Simulation summary

Within optB86b-vdW, tungsten niobium carbide (WNbC2) (#25) is found to have an average volume per atom of 11.0 Å^3/atom.